Computed values

Within HISS, substitutional La on an Hf site near the amorphous HfO2/amorphous InGaZn4O7 interface (a-HfO2 side, 0.8 Å from interface 1, site with 5 O nearest neighbors) (remark: one site in one model; shallow levels aren't counted) is found to have a stable charge with the Fermi level at the VBM of amorphous InGaZn4O7 of 1 e and a stable charge with the Fermi level at the CBM of amorphous InGaZn4O7 of -1 e. F interstitial near the amorphous Al2O3/amorphous InGaZn4O7 interface (amorphous InGaZn4O7 side of interface 1, depth 7.0 Å, bound to 1 In and 1 Zn in the +1 charge state, 1 In and 1 Zn in the -1 state) was studied in HSE (remark: one site in one model; shallow levels aren't counted; a charge that is stable in HSE06 wasn't tried in r2SCAN), where its stable charge with the Fermi level at the VBM of amorphous InGaZn4O7 equals 1 e and its stable charge with the Fermi level at the CBM of amorphous InGaZn4O7 equals -1 e.